| Crystal | System | Method | Remark | Quadrupole coupling C_Q of ¹⁷O [MHz] |
|---|---|---|---|---|
| low-density a-InGaZnO4 (ρ = 5.53 g/cm³) | O atom (bonded to 1 In, 1 Ga and 1 Zn; 3.03 Å from the defect) at an O vacancy (charge 0; the missing O was bonded to 1 In, 1 Ga and 1 Zn; nearest metals Zn at 1.4 Å, Ga at 1.7 Å, In at 1.9 Å, Zn at 2.8 Å and Zn at 3.4 Å) | HSE06 on r2SCAN geometries | such values missed their lab check; a learned potential made the glass | 4.36 |